Calculated properties

Calculations on H migration by the interstitial mechanism in RhSi (Pnma) (at the highest saddle for diffusion along [010], H next to 1 Rh and 2 Si) with r²SCAN yield a vibrational energy ħω of H in the fixed host (lower of two modes across the path) of 68 meV and a vibrational energy ħω of H in the fixed host (higher of two modes across the path) of 209 meV.
With scalar-relativistic ωB97M-V, we obtain for an isolated pair of neutral N and Hg atoms (lowest electronic state found, head-on collision, by centre-of-mass energy) (remark: not checked against measurements) a distance of closest approach (at 1 eV) of 1.884 Å, a distance of closest approach (at 3 eV) of 1.637 Å, a distance of closest approach (at 10 eV) of 1.379 Å, a distance of closest approach (at 30 eV) of 1.152 Å, a distance of closest approach (at 100 eV) of 0.900 Å and a distance of closest approach (at 300 eV) of 0.687 Å.
Calculations on the reaction Mn* + 2 Cl* → Mn vacancy + MnCl2(g) at a top Mn atom (originally bonded to 5 Cl) on MnCl2 (10-14) surface (1.58 nm² surface cell) with HSE06-D3(BJ)//r²SCAN+rVV10 (remark: not checked against measurements) yield a desorption energy of the etch product of 3.01 eV.
Calculations on gaseous Mo(iPrCp)H2 (name: dihydrido(isopropylcyclopentadienyl)molybdenum) with r²SCAN-D4//ωB97X-D3(BJ) (remark: not checked against measurements) yield a vertical ionization energy of 7.49 eV, an adiabatic ionization energy (the cation is rearranged) of 6.39 eV and a vertical electron affinity of 0.77 eV.
Calculations on CHOH adsorbed on Ru(0001) in the presence of 1.3 preadsorbed ethylbenzene molecules per nm² (1.59 nm² cell, PhEt: ethylbenzene) with optB88-vdW//rev-vdW-DF2 (remark: the same calculation in rev-vdW-DF2 missed its lab check on clean surfaces; an adsorbed state may be short-lived) yield a formation energy (against CH4(g), H2O(g) and H2(g)) of 1.35 eV.
With RPBE, we obtain for substitutional Sb on Si sites at the (101) twin boundary of C54-TiSi2 (boundary solute density of one atom per 0.80 nm², a, b and c assigned from shortest to longest axis) (remark: not checked against measurements) a segregation energy from a substitutional site in bulk TiSi2 (negative if bound) (most stable site) of 0.25 eV.
With HSE, we obtain for wurtzite ZnO with Li on 8.33% of the cation sites and Sc on 8.33% of the cation sites (stress-free, one quasi-random Zn40Li4Sc4O48 cell) (remark: this method missed its lab check) a calculated band gap (counting any defect levels) of 2.74 eV.
Calculations on a vacancy on the Ni sublattice (VNi) in beta-nickel monoaluminide with r²SCAN (remark: not checked against measurements) yield an isotropic principal value of the elastic dipole (positive if it expands the crystal) of -3.3 eV.